compound	space group	theory	remark	mixing energy relative to BaSnO₃ and SrSnO₃ in the Pm3̄m structure [meV/atom]
Ba₂SrSn₃O₉	P3̄m1	DFT-r2SCAN	doubtful: it includes the strain energy of another functional's geometry	2.418